Computed values

According to RPBE-D3//r2SCAN+rVV10, SiCl2 adsorbed on fluorinated monoclinic HfO2(-111), with 18.3 F per nm² (coverage 0.76 per nm², intact) (remark: not checked against measurements; the surface is metastable, as it has a lower form) has an adsorption energy (negative if bound) of -0.32 eV.
According to r2SCAN meta-GGA, the 11 O atoms (those within 4 Å of the defect) at interstitial H (charge -1; as H on metal; nearest metals Zn at 1.6 Å, In at 1.9 Å, In at 2.9 Å, Zn at 3.1 Å and In at 3.5 Å) in amorphous In-Zn oxide (In:Zn = 5:1) (remark: not checked against measurements; a learned potential made the glass; usually not the lowest form at this charge; without the cell's charged background, about 0.2 eV higher per unit of positive charge) has a mean initial-state O 1s binding-energy shift (relative to the same atoms without the defect) of -0.09 eV.
At the r2SCAN meta-GGA level, an extra H atom in amorphous TiSi (in one cell, at the highest saddle of the easiest endless path, with nearby atoms Si 1.70, Ti 1.80, Ti 1.84 Å away) (remark: a learned potential made the glass) shows an imaginary vibrational frequency of H in the fixed host (lowest of three modes) of 767 cm⁻¹, a vibrational frequency of H in the fixed host (middle of three modes) of 1253 cm⁻¹ and a vibrational frequency of H in the fixed host (highest of three modes) of 1694 cm⁻¹.
At the PBEsol + defect scattering theory level, Co on Ti's site in TiSi2 (space group Fddd) (with a the shortest axis and c the longest) (remark: not checked against measurements) shows a residual resistivity in the dilute limit (averaged over directions) of 36.2 μΩ cm per at.%.
At the PBEsol (partly with r2SCAN force constants) + T-matrix and Boltzmann transport level, a Sb atom occupying an Al lattice site (Sb_{Al}) in α-Al₂O₃ (charge +2, no free-carrier scattering, 1e20 defects/cm³) (remark: the same calculation in r2SCAN missed its lab check on dopants that give free carriers; the defect's scattering is probably a little low) shows a mean phonon-defect scattering rate (2 THz) of 1.5 ns⁻¹, a mean phonon-defect scattering rate (3 THz) of 12 ns⁻¹, a mean phonon-defect scattering rate (4 THz) of 88 ns⁻¹, a mean phonon-defect scattering rate (6 THz) of 170 ns⁻¹, a mean phonon-defect scattering rate (8 THz) of 120 ns⁻¹ and a mean phonon-defect scattering rate (12 THz) of 150 ns⁻¹.
At the r2SCAN+rVV10 level, the band of the rock of CH2 bonded to C and N (mixed with the rock of CH3 bonded to C; the lower in wavenumber of 2 such; 3 modes per cell) at the reacting site after the step O-H* + Hf(NEtMe)4 → O-Hf(NEtMe)3* + HNEtMe on OH/H-terminated Si(100)-(2×1) (one of each per dimer, all OH on the same side of the dimer row) (1.2 nm² cell) (remark: the product may have lower forms) shows a harmonic wavenumber of the band's lowest mode of 795 cm-1 and a harmonic wavenumber of the band's highest mode of 812 cm-1.
At the transition-state theory on optB88-vdW//r2SCAN+rVV10 level, the reaction [C2H3O2]* + MoO2Br2 → Br* + [C2H3O2]MoO2Br at a full inhibitor layer of acetic acid (bound by AcOH + NH2* → C2H3O2* + NH3; 4.3 per nm²), less one molecule per cell, on amorphous Si₃N₄, surface groups: 4.3 NH₂/nm² + 4.3 NH/nm² (1.16 nm² cell, gas at 10 Pa) (remark: not checked against measurements; from a constrained structure, not a true saddle; its edge-sharing tetrahedra may be unusually reactive; one patch of a glass that a learned potential made; the slab has a lower form; with estimated vibrations) shows a log10 of the net rate per site in s⁻¹, ignoring competing reactions (250 °C) of -7.9, a log10 of the net rate per site in s⁻¹, ignoring competing reactions (400 °C) of -6.3 and a log10 of the net rate per site in s⁻¹, ignoring competing reactions (550 °C) of -5.3.
At the a mean-field microkinetic model on rev-vdW-DF2 (worse than guessing on published processes) level, thermal IrSi ALD on IrSi(011) (Si termination, b < a < c) with Ir(CH₂CHCH₂)(CO)₃ as the precursor and SiHCl₃ followed by H₂ as co-reactants (doses: 10 Pa for 2 s then 100 Pa for 10 s then 100 Pa for 10 s, with 5 s purges) (remark: this model missed its lab check; growth from the precursor alone may be false; the model has no sink for the precursor's carbon, so any that stays limits growth; no growth of IrSi; that may be false, as this functional puts deposition too far uphill; not yet steady) shows a net Ir growth per cycle (200 °C) of 0.084 atoms/nm² and a net Si growth per cycle (200 °C) of 0.091 atoms/nm².
At the r2SCAN+rVV10 level, polar orthorhombic HfO₂ (space group 29) with cation-site Y at 6.25% and compensating O vacancies on 1.56% of the O sublattice (stress-free, one quasi-random Hf30Y2O63 cell, lowest unconstrained path found for polarization reversal in 32 formula units) shows a volume per cation site (at the transition state) of 33.21 Å³ and a theoretical band gap (at the transition state) of 3.79 eV.
At the transition-state theory on optB88-vdW//r2SCAN+rVV10 level, the reaction [C4H9S]* + MoCl5 → Cl* + [C4H9S]MoCl4 at a full inhibitor layer of butanethiol (bound by BuSH + OH* → C4H9S* + H2O; 5.7 per nm²), less one molecule per cell, on native cobalt oxide, modelled as wurtzite CoO(0001) with 5.7 bridging OH/nm² (1.40 nm² cell, gas at 10 Pa) (remark: not checked against measurements; in the adsorbed product the ligand only bridges to the surface; other bonds change too; this method nearly closes the oxide's gap; with estimated vibrations) shows a Arrhenius activation energy of desorption of the gaseous product (400 °C) of 1.31 eV and a log10 of the rate constant of desorption of the gaseous product in s⁻¹ (400 °C) of 9.4.
At the PBEsol on rescaled r2SCAN geometries (VASP) level, Zn on In's site at the intrinsic stacking fault on (111) in InAs (space group F-43m) (charge -1) (remark: not checked against measurements; uncertain by about 0.005 eV from the potential step across the fault) shows a segregation energy (on the site nearest the fault plane, negative if bound, from the side of the polar fault on which the guest's energy is lower) of 0.044 eV and a segregation energy (on the lowest site near the fault, negative if bound, from the side of the polar fault on which the guest's energy is lower) of 0.022 eV.
According to harmonic transition-state theory on rev-vdW-DF2, SiHF(ads) → SiF(ads) + H(ads) on Si-terminated NbSi₂(10-12) (remark: this method missed its lab check on barriers; the surface itself rearranges) has a log10 of the forward rate constant in s⁻¹ (200 °C) of 12.4, a log10 of the forward rate constant in s⁻¹ (300 °C) of 12.6 and a log10 of the forward rate constant in s⁻¹ (400 °C) of 12.7.